{"formula": "Mo-for-Ni substitution at the (101) twin interface in MnP-type NiSi", "case": "1 solute atom per 1.01 nm²", "xc": "RPBE", "remark": "not checked against measurements; the fracture surfaces are metastable", "solute-induced change in the work of separation per solute atom in the Rice-Wang model, lowest-energy site on either fracture surface (negative = embrittling) [eV]": -1.14}
{"formula": "Mo on the Si site at the (131) twin boundary in C54 TiSi2", "case": "boundary solute density of one atom per 0.73 nm², a, b and c assigned from shortest to longest axis", "xc": "DFT (PBEsol)", "remark": "not checked against measurements", "solute-induced change in the work of separation per solute atom in the Rice-Wang model, lowest-energy site on either fracture surface (negative = embrittling) [eV]": 0.14}
{"formula": "tungsten at the coherent interface between Rh(111) and Ru(0001)", "case": "one impurity atom per 0.75 nm², near-coincidence match of 1:1 surface cells, in-plane rotation 0°, misfit accommodated by straining the ruthenium -0.6% and -0.6%", "xc": "DFT (PBEsol)", "remark": "the same calculation in r2SCAN missed its lab check; an idealized interface, with no sites tried inside the Ru; the conductor would break within itself first", "solute-induced change in the work of separation per solute atom in the Rice-Wang model, solute on the Ru side after fracture (negative = embrittling) [eV]": 2.69}
{"formula": "Cr at the Σ5 (310)/[001] symmetric tilt GB in body-centred cubic Mo", "case": "1 solute atom per 0.78 nm²", "xc": "DFT (r2SCAN)", "remark": "only its sign was checked against measurements", "solute-induced change in the work of separation per solute atom in the Rice-Wang model, lowest-energy site on either fracture surface (negative = embrittling) [eV]": -0.65, "solute-induced change in work of separation, with the solute at its most stable site on either fracture surface [J/m²]": -0.13}
{"formula": "Mg substituting for Si at the coincidence interface of Si-terminated CoSi2(111) with β-Si3N4(0001)", "case": "one solute atom per 0.49 nm², matched at 4:1 surface cells, rotated by 0°, Si3N4 strained by -1.2% and -1.2%", "xc": "RPBE", "remark": "the same calculation in r2SCAN missed its lab check; an idealized interface, with no sites tried inside the Si3N4; depends on the coverage, as the cell is narrow; the fracture surfaces are metastable; includes a transfer of charge that parted faces wouldn't have", "free-surface minus interface segregation energy per solute atom (Rice-Wang, negative = embrittling), with the solute on the Si3N4 fracture surface [eV]": -0.83}
{"formula": "Si substitution for Hf at the (011) twin boundary in m-HfO2", "case": "in charge state 0, with 1.13 nm² of boundary area per solute atom", "xc": "DFT (r2SCAN)", "remark": "not checked against measurements; the cut leaves faces that lie above the crystal's plain ones", "solute-induced change in the work of separation per solute atom in the Rice-Wang model, lowest-energy site on either fracture surface (negative = embrittling) [eV]": -0.33, "solute-induced change in work of separation, with the solute at its most stable site on either fracture surface [J/m²]": -0.05, "surface segregation energy from a substitutional site in bulk HfO2, solute at its most stable site on either fracture surface (negative if bound) [eV]": -2.33}
{"formula": "B segregant at the Ta-terminated Cu(111)/WC-type TaN(0001) coincidence interface", "case": "area per solute 0.66 nm², supercell with 4:3 surface cells, rotation angle 30°, in-plane strains in TaN of -0.6% and -0.6%", "xc": "DFT (r2SCAN)", "remark": "this method missed its lab check; an idealized interface, with no sites tried inside the TaN; the host has moments that may be an artifact; the conductor would break within itself first", "free-surface minus interface segregation energy per solute atom (Rice-Wang, negative = embrittling), with the solute on the TaN fracture surface [eV]": -0.18, "solute effect on work of separation, ΔW_sep per unit area, solute on the TaN cleavage surface [J/m²]": -0.04}
{"formula": "substitutional Cu at a Si site of the coincidence interface joining Si-terminated NiSi2(111) to N-terminated TiN(111)", "case": "area per solute 0.88 nm², supercell with 7:12 surface cells, rotation angle 10.9°, in-plane strains in TiN of -2.8% and -2.8%", "xc": "DFT (PBEsol)", "remark": "the same calculation in r2SCAN missed its lab check; an idealized interface, with no sites tried inside the TiN; the conductor would break within itself first; the fracture surfaces are metastable", "free-surface minus interface segregation energy per solute atom (Rice-Wang, negative = embrittling), with the solute on the NiSi2 fracture surface [eV]": -0.56}
{"formula": "Cr at the coincidence interface of Ru(0001) with Ti-terminated TiN(111)", "case": "one solute atom per 1.01 nm², matched at 16:13 surface cells, rotated by 13.9°, TiN strained by 0.3% and 0.3%", "xc": "DFT (r2SCAN)", "remark": "this method missed its lab check; an idealized interface, with no sites tried inside the TiN; the conductor would break within itself first", "free-surface minus interface segregation energy per solute atom (Rice-Wang, negative = embrittling), with the solute on the TiN fracture surface [eV]": 0.54, "solute effect on work of separation, ΔW_sep per unit area, solute on the TiN cleavage surface [J/m²]": 0.09}
{"formula": "Mg substituting for Al at the Σ5 (310)[001] symmetric tilt grain boundary in RhAl with the CsCl structure", "case": "1 solute atom per 0.84 nm²", "xc": "DFT (r2SCAN)", "remark": "not checked against measurements", "Rice-Wang strengthening energy per solute atom (positive = strengthening, negative = embrittling), solute left at its as-cleaved site [eV]": 0.05, "segregation-induced change in ideal work of fracture per unit area, solute staying at its as-cleaved site [J/m²]": 0.01, "ΔE_seg,surf vs substitutional site in bulk RhAl, as-cleaved solute position, negative if bound [eV]": -0.02}
{"formula": "Ga in hcp Ru at the symmetric tilt grain boundary with boundary plane (10-12) and rotation axis [1-210]", "case": "1 solute atom per 0.69 nm²", "xc": "DFT (PBEsol)", "remark": "only its sign in r2SCAN was checked against measurements", "solute-induced change in the work of separation per solute atom in the Rice-Wang model, lowest-energy site on either fracture surface (negative = embrittling) [eV]": -1.24}
{"formula": "fcc Rh Σ9 (221)[1-10] symmetrical tilt grain boundary with Zr impurity", "case": "1 solute atom per 0.87 nm²", "xc": "DFT (r2SCAN)", "remark": "only its sign was checked against measurements; the host has moments that may be an artifact", "solute-induced change in the work of separation per solute atom in the Rice-Wang model, lowest-energy site on either fracture surface (negative = embrittling) [eV]": -0.07, "solute-induced change in work of separation, with the solute at its most stable site on either fracture surface [J/m²]": -0.01}
{"formula": "Ti replacing Al at the coincidence interface between Al3Sc(111) and Ru(0001)", "case": "one impurity atom per 0.87 nm², near-coincidence match of 3:13 surface cells, in-plane rotation 16.1°, misfit accommodated by straining the ruthenium 2.7% and 2.7%", "xc": "DFT (r2SCAN)", "remark": "this method missed its lab check; an idealized interface, with no sites tried inside the Ru; the conductor would break within itself first", "free-surface minus interface segregation energy per solute atom (Rice-Wang, negative = embrittling), with the solute on the Al3Sc fracture surface [eV]": 0.45, "solute effect on work of separation, ΔW_sep per unit area, solute on the Al3Sc cleavage surface [J/m²]": 0.08}
{"formula": "Ti at the coincidence interface of Ir(111) with Ti(0001)", "case": "one impurity atom per 1.02 nm², near-coincidence match of 16:13 surface cells, in-plane rotation 13.9°, misfit accommodated by straining the titanium 2.7% and 2.7%", "xc": "RPBE", "remark": "the same calculation in r2SCAN missed its lab check; an idealized interface, with no sites tried inside the Ti; the interface's composition is only metastable; the conductor would break within itself first", "solute-induced change in the work of separation per solute atom in the Rice-Wang model, solute on the Ti side after fracture (negative = embrittling) [eV]": 3.36}
{"formula": "Ag at the Σ5 (210)/[001] symmetric tilt GB in body-centred cubic W", "case": "1 solute atom per 0.90 nm²", "xc": "DFT (r2SCAN)", "remark": "only its sign was checked against measurements", "solute-induced change in the work of separation per solute atom in the Rice-Wang model, lowest-energy site on either fracture surface (negative = embrittling) [eV]": -2.00, "solute-induced change in work of separation, with the solute at its most stable site on either fracture surface [J/m²]": -0.36}
{"formula": "interstitial B at the coincidence interface of B20 CoSi(001) with Ta-terminated WC-type TaN(0001)", "case": "one solute atom per 1.54 nm², matched at 8:21 surface cells, rotated by 0°, TaN strained by -0.5% and -1.5%", "xc": "DFT (r2SCAN)", "remark": "this method missed its lab check; an idealized interface, with no sites tried inside the TaN; r2SCAN probably overstates its magnetism; the host has moments that may be an artifact; the interface was relaxed in a higher electronic state; the conductor would break within itself first", "free-surface minus interface segregation energy per solute atom (Rice-Wang, negative = embrittling), with the solute on the CoSi fracture surface [eV]": 0.69, "solute effect on work of separation, ΔW_sep per unit area, solute on the CoSi cleavage surface [J/m²]": 0.07}